With r2SCAN + one-dimensional multiphonon theory with HSE06 coupling, we obtain for the V_C-Ge_Si associate in 4H-silicon carbide (P63mc) (hexagonal (h) Si site and quasicubic (k) C site, spin moment 0 μB (q = 0) and 1 μB (q = -1), metastable at q = -1) (remark: such values missed their lab check badly, and real capture can be far faster) a direct multiphonon capture cross-section at 300 K (electron capture at charge 0) of 2.9e-16 cm².
Calculations on diffusion of the N self-interstitial along the Σ5 (001) twist grain boundary in rock-salt TiN with GGA-PBEsol (remark: not checked against measurements) yield a migration barrier (along [310]) of 1.95 eV, a migration barrier (along [-130]) of 1.95 eV, a migration barrier in the easiest direction minus the bulk's of 1.18 eV and a migration barrier in the easiest direction minus the bulk's, plus the segregation energy of -4.36 eV.
With r²SCAN, we obtain for Zn on Ga's site next to a vacancy of Ga in zinc-blende GaAs (F-43m) (in the lowest form on its migration path) (remark: the pair may not be bound; a rival form or path lies close; this method missed its lab check) a lowest principal value of the elastic dipole (positive if it expands the crystal) (charge -4, Fermi level at the valence band top) of -5.6 eV, a middle principal value of the elastic dipole (positive if it expands the crystal) (charge -4, Fermi level at the valence band top) of -5.0 eV and a highest principal value of the elastic dipole (positive if it expands the crystal) (charge -4, Fermi level at the valence band top) of -4.8 eV.
With r²SCAN, we obtain for a C dangling bond (backed by three C) near the interface of SiO2 on diamond(111) (0.7 Å into the diamond from interface 1, total charge 0, reaction: C• + HF → C-F + H) (remark: one path at one site in one model; not checked against measurements) a forward barrier of 3.04 eV, a reverse barrier of 0.84 eV and a reaction energy (final less initial state) of 2.20 eV.